{"compound": "Au2GeTe3", "space_group": "Imm2", "method": "PET-OMat-S (machine-learned potential)", "GH [GPa]": 12.12, "polycrystalline Young's modulus (Hill) [GPa]": 33.47, "ν_VRH": 0.381, "polycrystalline P-wave velocity [km/s]": 2.896, "transverse wave speed cT in a polycrystalline solid [km/s]": 1.272, "Debye temperature from elastic wave velocities [K]": 135.5}
{"compound": "Nb₄Mo intermetallic", "space_group": "No. 87", "method": "PET-OMAD-S (machine-learned potential)", "GH [GPa]": 41.06, "polycrystalline Young's modulus (Hill) [GPa]": 113.8, "second-order elastic constant C11 [GPa]": 226.7, "second-order elastic constant C12 [GPa]": 148.2, "second-order elastic constant C13 [GPa]": 124.4, "second-order elastic constant C33 [GPa]": 254.1}
{"compound": "yttrium lutetium tungsten oxide Y₄Lu₂WO₁₂", "space_group": "No. 2", "method": "PET-OMAD-S (machine-learned potential)", "GH [GPa]": 68.67, "polycrystalline Young's modulus (Hill) [GPa]": 176.7, "highest Γ-point phonon frequency of the simulation cell [cm⁻¹]": 777.6, "ΔH_mix relative to Y₆WO₁₂ (R3̄) and Lu₆WO₁₂ (R3̄) [meV per atom]": 3.758, "ν_VRH": 0.286, "polycrystalline P-wave velocity [km/s]": 5.650}
{"compound": "CdZn₅S₂Se₄", "space_group": "No. 1", "method": "Stillinger-Weber (force field)", "GH [GPa]": 33.03, "polycrystalline Young's modulus (Hill) [GPa]": 86.06, "ν_VRH": 0.303, "polycrystalline P-wave velocity [km/s]": 4.827, "transverse wave speed cT in a polycrystalline solid [km/s]": 2.568, "Debye temperature from elastic wave velocities [K]": 302.0}
{"compound": "Sr2Y2O5", "space_group": "C2/m", "method": "MACE-MPA-0 (machine-learned potential)", "GH [GPa]": 47.90, "polycrystalline Young's modulus (Hill) [GPa]": 124.8, "ν_VRH": 0.302, "polycrystalline P-wave velocity [km/s]": 5.906, "transverse wave speed cT in a polycrystalline solid [km/s]": 3.144, "Debye temperature from elastic wave velocities [K]": 410.9}
{"compound": "Sc4C2SSe", "space_group": "P-6m2", "method": "PET-OMAD-S (machine-learned potential)", "GH [GPa]": 88.68, "polycrystalline Young's modulus (Hill) [GPa]": 213.2, "second-order elastic constant C11 [GPa]": 228.2, "second-order elastic constant C12 [GPa]": 57.86, "second-order elastic constant C13 [GPa]": 65.02, "second-order elastic constant C33 [GPa]": 241.7}
{"compound": "lanthanum rhodium phosphide LaRhP", "space_group": "No. 194", "method": "SevenNet-0 (machine-learned potential)", "GH [GPa]": 21.01, "polycrystalline Young's modulus (Hill) [GPa]": 59.58, "second-order elastic constant C11 [GPa]": 167.3, "second-order elastic constant C12 [GPa]": 138.1, "second-order elastic constant C13 [GPa]": 86.80, "second-order elastic constant C33 [GPa]": 148.7}
{"compound": "AlInCuLiS₄", "space_group": "No. 82", "method": "revPBE0", "GH [GPa]": 25.41, "polycrystalline Young's modulus (Hill) [GPa]": 65.91, "second-order elastic constant C11 [GPa]": 72.44, "second-order elastic constant C12 [GPa]": 40.92, "second-order elastic constant C13 [GPa]": 45.17, "second-order elastic constant C33 [GPa]": 81.63}
{"compound": "TlPF₄", "space_group": "No. 5", "method": "SevenNet-l3i5 (machine-learned potential)", "GH [GPa]": 4.47, "polycrystalline Young's modulus (Hill) [GPa]": 11.30, "ν_VRH": 0.263, "polycrystalline P-wave velocity [km/s]": 1.839, "transverse wave speed cT in a polycrystalline solid [km/s]": 1.043, "Debye temperature from elastic wave velocities [K]": 125.2}
{"compound": "MgRbSbBr₆", "space_group": "No. 149", "method": "DFT-PBEsol", "GH [GPa]": 4.99, "polycrystalline Young's modulus (Hill) [GPa]": 13.24, "second-order elastic constant C11 [GPa]": 26.49, "second-order elastic constant C12 [GPa]": 14.18, "second-order elastic constant C13 [GPa]": 9.45}
{"compound": "AcCsSeS", "space_group": "No. 10", "method": "PET-OMat-S (machine-learned potential)", "GH [GPa]": 16.77, "polycrystalline Young's modulus (Hill) [GPa]": 42.44, "highest Γ-point phonon frequency of the simulation cell [cm⁻¹]": 210.0, "ΔH_mix relative to CsAcS₂ (R3̄m) and CsAcSe₂ (R3̄m) [meV per atom]": 7.759, "ν_VRH": 0.265, "polycrystalline P-wave velocity [km/s]": 3.174}
{"compound": "barium magnesium bismuth oxide BaMg₂Bi₂O₈", "space_group": "No. 148", "method": "DFT-PBEsol", "GH [GPa]": 26.15, "polycrystalline Young's modulus (Hill) [GPa]": 67.17, "second-order elastic constant C11 [GPa]": 128.2, "second-order elastic constant C12 [GPa]": 61.12, "second-order elastic constant C13 [GPa]": 30.30}